r²SCAN + Landauer transport run on B in the core of a Σ7 (0001) twist GB in hexagonal close-packed Ru, interstitial dopant, areal concentration 2.26×10¹⁸ m⁻² (remark: this method missed its lab check on pure metals' clean boundaries; the solute changed the boundary's structure; may not be converged) finished: ΔRA relative to the clean boundary = -0.044 fΩ m², specific resistance = 0.583 fΩ m², mean electron reflection probability = 49.6 %, Landauer conductance divided by cross-sectional area = 0.8504 ×10¹⁵ S/m²
r2SCAN run on one excess Ru atom in organosilicate low-k dielectric (SiCOH) with 1/4 of bridges as CH2, charge q = +3, EF − E_VBM = Eg/2, mean of the per-cell minimum-energy sites (remark: not checked against measurements; the glass is a bond-switching model; an electronic state is unsure) finished: solution energy relative to bulk Ru = 11.70 eV, E_sol (ref. free Ru atom) = 5.43 eV
r²SCAN+rVV10 run on monoclinic (P21/c) ZrO2 with Sr on 3.12% of the cation sites and compensating vacancies on 1.56% of the O sites, clamped to the polar phase's (111) plane at +1% biaxial strain, in its own lowest orientation, one quasi-random Zr31SrO63 cell finished: mean Bader charge on Sr atoms = 1.59 e, mean Bader charge on Zr atoms = 2.67 e, mean Bader charge on O atoms = -1.34 e
r²SCAN+rVV10 run on porous carbon-doped oxide (SiCOH) with a methyl-to-silicon ratio of 2:3 (Si27C18O45H54 supercell), reaction Si-O + NH3 → Si-NH2 + H-O of one molecule with one Si-O bond, one bond chosen for a low TS, 1.64 Å long, coordination 3 O + 1 C at the attacked Si and 2 Si at the leaving O, angle at that O 128° (remark: this method missed its lab check on reaction energies; the glass is a bond-switching model) finished: G(products) − G(reactants) at 25 °C with each gas at 1 bar = 0.65 eV, G(products) − G(reactants) at 400 °C with each gas at 1 bar = 1.24 eV, G(products) − G(reactants) at 900 °C with each gas at 1 bar = 1.98 eV
scalar-relativistic r²SCAN run on isolated neutral He–Au atom pair, sign convention: + for a positive Au end, state: lowest found finished: electric dipole moment at an internuclear distance of 2.4 Å = -0.54 D, electric dipole moment at an internuclear distance of 2.6 Å = -0.36 D, electric dipole moment at an internuclear distance of 2.8 Å = -0.23 D
PBEsol run on polar orthorhombic (Pca21) ZrO2 with Al on 9.38% of the cation sites and V on 9.38% of the cation sites, mechanically free, single Zr26Al3V3O64 SQS, monodomain, long axis as 1, polarization as 3, sign of P taken from the fluorite reference (remark: not checked against measurements; functionals disagree widely) finished: piezoelectric stress coefficient e33 = -0.21 C m⁻²
ωB97M-V//ωB97X-D3(BJ) run on the gas-phase dissociation OsI2⁻ → OsI + I⁻ (remark: not checked against measurements; includes a large, rough spin-orbit shift) finished: energy of dissociation at 0 K = 2.86 eV
rev-vdW-DF2//r²SCAN+rVV10 run on Hf(OiPr)4 adsorbed on amorphous SiO2 with 2.1 OSiMe3 and 2.1 OH per nm², coverage 0.69 per nm², reacted: split into HfSiC12H30O4 (with C3H9OSi from the surface, on O) and C3H7O (on Si), 1 Hf-O bond opened (remark: not checked against measurements; one small patch, and a learned potential made the glass; counts from the monomer, though the vapour can be largely dimers; the surface is metastable, as it has a lower form; other products may be lower) finished: reactive chemisorption energy, gas-phase reference (negative = exothermic) = -0.83 eV